formula  case  functional  remark  result
amorphous HfO2 with a surface OH density of 6.7 nm⁻²  surface Hf atom (bonded to 6 O, and to N of the adsorbate; 3.2 Å below the adsorbate-free surface's top heavy atom) beside intact adsorbed HNEtMe, surface coverage 0.84 nm⁻²  HSE06 ΔSCF on r²SCAN+rVV10 geometries  its lab check passed, but had no case like this; one small patch, and a learned potential made the glass; less sure for a transition metal in a compound  Hf 4f7/2 binding energy shift relative to the substrate peak 0.23 eV
hydroxylated m-ZrO2(-111) slab with 4.5 bridge-bonded OH per nm² of surface  Hf atom (in Cl2Hf; bonded to 2 Cl, and to 4 O of the surface) of the adsorbed product of the step O-H* + O-HfCl3* → (O)2HfCl2* + HCl (earlier: HfCl4 binds at O-H and loses Cl as HCl), surface coverage 0.75 nm⁻²  PBEsol ΔSCF on r²SCAN+rVV10 geometries  not checked against measurements; the product may have lower forms; less sure for a transition metal in a compound  Hf 4f7/2 core-level shift with respect to Hf bound to 4 Cl atoms in gaseous HfCl4 -3.72 eV
bare GaN(10-10)  Hf atom (bonded to 4 Cl, and to 2 N of the surface) of intact adsorbed HfCl4, coverage 1.01 per nm²  PBEsol ΔSCF on r²SCAN+rVV10 geometries  not checked against measurements; less sure, as electrons probably drifted into a level that the hole pulls down; less sure for a transition metal in a compound  Hf 4f7/2 core-level shift with respect to Hf bound to 4 Cl atoms in gaseous HfCl4 -1.99 eV
β-Si3N4(0001) with 6.0 OH and 6.0 NH per nm²  Hf atom (in C11H24HfN3; bonded to 3 N and 5 C, and to O of the surface) of reacted HfCp(NMe2)3 (turned into C11H24HfN3 (with H from the slab, on O)), coverage 0.67 per nm²  r²SCAN ΔSCF on r²SCAN+rVV10 geometries  not checked against measurements; the surface is metastable, as it has a lower form; other products may be lower; less sure for a transition metal in a compound  core-level shift (CLS) of Hf 4f7/2 referenced to Hf with 3 N and 5 C bonded neighbors in the isolated HfCp(NMe2)3 molecule 0.69 eV; initial-state part of the Hf 4f7/2 shift (relative to Hf bonded to 3 N and 5 C in gaseous HfCp(NMe2)3) 1.46 eV; final-state (screening) part of the Hf 4f7/2 shift (relative to Hf bonded to 3 N and 5 C in gaseous HfCp(NMe2)3) -0.77 eV
hydroxylated hexagonal La2O3(0001), with 10.0 OH per nm²  Hf atom (in C4H13HfN2O; bonded to O and 2 N, and to 3 O of the surface) of the adsorbed product of the step O-Hf(NMe2)3* + H2O → O-Hf(NMe2)2(OH)* + HNMe2 (earlier: Hf(NMe2)4 binds at O-H and loses NMe2 as HNMe2), coverage 0.83 per nm²  r²SCAN ΔSCF on r²SCAN+rVV10 geometries  not checked against measurements; one of several forms of this termination; the surface is metastable, as it has a lower form; the product may have lower forms; a little less sure, as it converged slowly; less sure for a transition metal in a compound  Hf 4f7/2 CLS (reference: Hf bonded to 4 N in gas-phase TDMAHf) -1.32 eV; final-state (screening) contribution to the Hf 4f7/2 core-level shift relative to Hf bonded to 4 N in gaseous Hf(NMe2)4 -0.69 eV
bare (010) surface of NiSi (space group Pnma, b < a and b < c)  Hf atom (bonded to 3 N and 5 C) of intact adsorbed HfCp(NMe2)3, surface coverage 0.44 nm⁻²  r²SCAN ΔSCF on r²SCAN+rVV10 geometries  not checked against measurements; the thin slab distorts; the surface is metastable, as it has a lower form; less sure for a transition metal in a compound  core-level Hf 4f7/2 binding-energy shift (relative to Hf bonded to 3 N and 5 C in gaseous HfCp(NMe2)3, after adding the adsorbate-free surface's work function) 0.46 eV; initial-state part of the Hf 4f7/2 shift (relative to Hf bonded to 3 N and 5 C in gaseous HfCp(NMe2)3, after adding the adsorbate-free surface's work function) 2.58 eV; final-state (screening) part of the Hf 4f7/2 shift (relative to Hf bonded to 3 N and 5 C in gaseous HfCp(NMe2)3, after adding the adsorbate-free surface's work function) -2.12 eV
uncovered, distorted (100) face of TaN in its cubic phase  Hf atom (bonded to 4 N, and to N of the surface) of intact adsorbed Hf(NEtMe)4, surface coverage 0.65 nm⁻²  PBEsol ΔSCF on r²SCAN+rVV10 geometries  not checked against measurements; the thin slab distorts; the surface is metastable, as it has a lower form; the slab is probably too thin, so it may be 0.4 eV off; less sure for a transition metal in a compound  core-level Hf 4f7/2 binding-energy shift (relative to Hf bonded to 4 N in gaseous Hf(NEtMe)4, after adding the adsorbate-free surface's work function) -0.77 eV
OH/H2O-terminated AlN(0001) (3:1, one adsorbate on each top Al atom)  Hf atom (in C8H26HfN4; bonded to 4 N, and to O of the surface) of reacted Hf(NMe2)4 (turned into C8H26HfN4 (with H2 from the slab, on O)), surface coverage 1.00 nm⁻²  HSE06 ΔSCF on r²SCAN+rVV10 geometries  not checked against measurements; the slab has an unscreened polarization field; the surface is metastable, as it has a lower form; other products may be lower; less sure for a transition metal in a compound  Hf 4f7/2 CLS (reference: Hf bonded to 4 N in gas-phase TDMAHf) 1.89 eV